Computed values

r2SCAN predicts that Na2LiAlF6 (space group P21/c) has an E_form of -3.44 eV per atom.
r2SCAN+rVV10 gives Nb2SiTe2 (space group I4/mmm) an E_form of -0.27 eV per atom.
HSE06+D3 gives intermetallic Li₃LaBi₂ (space group No. 164) an E_form of -0.95 eV per atom.
r2SCAN predicts that Tc₂P₃ (technetium phosphide) (space group No. 12) has an E_form of -0.60 eV per atom.
As measured, Pr2O3 (P-3m1) has a formation enthalpy of -432.5 kcal/mol (hexagonal, 298 K). r2SCAN gives hexagonal Pr₂O₃ an E_form of -3.55 eV per atom.
r2SCAN predicts that KBaScSi2O7 (space group P21/m) has an E_form of -3.23 eV per atom.
r2SCAN+rVV10 gives HgThV₂O₈ (mercury thorium vanadium oxide) (space group No. 119) an E_form of -2.64 eV per atom.
PBE gives intermetallic Ni₃Ga₄ (space group No. 123) an E_form of -0.34 eV per atom.
r2SCAN+rVV10 gives Ba₂PCl (space group No. 227) an E_form of -2.00 eV per atom.
PBE predicts that BaAlSi (barium aluminum silicide) (space group No. 187) has an E_form of -0.40 eV per atom.
r2SCAN predicts that MgZrIr₂Sb₂ (magnesium zirconium iridium antimonide) (space group No. 115) has an E_form of -0.75 eV per atom.
r2SCAN predicts that Sr₂LaVO₆ (strontium lanthanum vanadium oxide) (space group No. 36) has an E_form of -3.25 eV per atom.